Computed values

Q: What does r2SCAN give for TiW5Tc2 (Pn-3m)?
A: The density is 15.65 g/cm³, the cohesive energy is 7.26 eV/atom and the states at Fermi level is 0.407 per eV per atom.

Q: What does r2SCAN give for intermetallic LiTbMgHg4 (P4/nmm, tetragonal) (remark: 4f levels left out)?
A: The computed band gap is 0.00 eV.

Task: estimate the r2SCAN result for Ta2W4GeB (Pmmm).
Answer: bulk modulus 264 GPa

Q: What does r2SCAN give for intermetallic Fe4Pt9Au3 (P4/mmm, tetragonal)?
A: The energy of formation is -0.20 eV per atom.

Task: estimate the r2SCAN result for RhO(OH) (P21/c).
Answer: computed band gap 1.37 eV

Task: estimate the r²SCAN+U linear response result for the potassium nickel cobalt chloride K2NiCoCl6 (P4/mmm, tetragonal) (transition: Néel).
Answer: mean-field Néel temperature by linear response 387 K, Curie-Weiss temperature by linear response -361 K, magnon bandwidth by linear response 123 meV and magnon speed by linear response 31.8 km/s

Task: estimate the r2SCAN result for the lithium nickel silicide Li2Ni5Si3 (R-3m, rhombohedral).
Answer: energy of formation -0.48 eV per atom

Q: What does r2SCAN give for a (0001)-oriented surface of delta-Pd2Al3?
A: The surface energy is 1.60 J/m².

Q: What does r2SCAN give for the lanthanum osmium aluminum boride LaOs2Al2B (P4/mmm, tetragonal)?
A: The energy of formation is -0.59 eV per atom.

Task: estimate the r2SCAN result for intermetallic YPdIn (P-62m, hexagonal).
Answer: net moment 0.00 μB per atom

Task: estimate the r2SCAN result for Zr2TeSe (R3m, rhombohedral).
Answer: energy of formation -1.08 eV per atom

Task: estimate the r2SCAN result for ZrCoPH (P4/nmm, tetragonal).
Answer: volume 11.2 Å³ per atom

Task: estimate the r²SCAN+U result for ScCrVO7 (R3).
Answer: computed band gap 2.63 eV

Task: estimate the r2SCAN result for intermetallic Lu2YMg3 (P4/mmm, tetragonal).
Answer: largest atomic moment 0.11 μB, magnetisation 0.01 T, size of the spin polarisation at Fermi level 5 % and lead of parallel spins over the best other order 3 meV per magnetic atom

Task: estimate the r2SCAN result for NaCuFe2Te3S (Cm, monoclinic).
Answer: energy of formation -0.39 eV per atom

Task: estimate the r²SCAN+rVV10 result for the sodium telluride Na5Te3 (Fmmm, orthorhombic).
Answer: energy of formation -0.96 eV per atom

Task: estimate the PBE result for Hf(SeO3)2 (P-3, trigonal).
Answer: volume 19.2 Å³ per atom

Task: estimate the a learned potential, which relaxed it where DFT didn't result for Zr3Mo2Ge3B (P63/mcm).
Answer: volume, as a learned potential alone relaxes it 15.86 Å³ per atom, formation energy, as a learned potential alone relaxes it -0.699 eV per atom and energy above rivals, as a learned potential alone relaxes it 23 meV per atom

Q: What does r²SCAN+rVV10 give for the rubidium europium copper chloride Rb2EuCuCl6 (I4/mmm, tetragonal) (remark: the magnetic order is undecided)?
A: The largest atomic moment is 6.45 μB, the magnetisation is 0.25 T and the size of the spin polarisation at Fermi level is 100 %.

Task: estimate the r2SCAN result for the tungsten molybdenum silicide W3MoSi8 (C222, orthorhombic).
Answer: density 9.05 g/cm³, energy above competing phases 121 meV/atom, cohesive energy 5.80 eV/atom and states at Fermi level 0.21 per eV per atom

Q: What does PBE give for Ca2AsBr (R-3m)?
A: The computed least direct gap is 1.59 eV.

Task: estimate the DD-RSH-CAM result for hexagonal Na3P (P63/mmc).
Answer: computed band gap 1.42 eV

Q: What does r²SCAN+D4 give for C2N3Br3 (P21, monoclinic)?
A: The energy of formation is 0.34 eV per atom.

Q: What does PBE give for TiGeSb (P4/nmm, tetragonal)?
A: The density is 7.01 g/cm³, the energy above competing phases is -12 meV/atom, the cohesive energy is 4.33 eV/atom and the states at Fermi level is 0.45 per eV per atom.

Task: estimate the r2SCAN result for the barium manganese cobalt arsenide Ba2Mn3CoAs4 (C2/m, monoclinic).
Answer: volume 22.7 Å³ per atom

Task: estimate the r²SCAN+U+rVV10 result for the cobalt rhenium oxide CoReO4 (C2/m, monoclinic).
Answer: net moment 0.00 μB per atom

Task: estimate the PBE result for LuNbCo2Sb2 (I-42d).
Answer: density 9.26 g/cm³, energy above competing phases -42 meV/atom and cohesive energy 5.01 eV/atom

Task: estimate the r2SCAN result for the lanthanum yttrium chloride LaYCl6 (P-3, trigonal).
Answer: net moment 0.00 μB per atom

Task: estimate the HSE06 result for the zirconium sulfide ZrS3 (P21/m, monoclinic).
Answer: computed least direct gap 2.06 eV
Experimentally, it has a smallest direct gap of 2.57 eV (ZrSe3 type, single crystal, E perpendicular to b, optical absorption).

Q: What does r2SCAN give for the europium iridium boride Eu2Ir9B6 (P6/mmm, hexagonal)?
A: The energy of formation is -0.56 eV per atom.

Q: What does r²SCAN+rVV10 give for NaBiTc2O6 (R3)?
A: The volume is 11.9 Å³ per atom.

Q: What does r²SCAN+rVV10 give for the potassium technetium chloride K2TcCl6 (P21/c, monoclinic)?
A: The net moment is 0.00 μB per atom.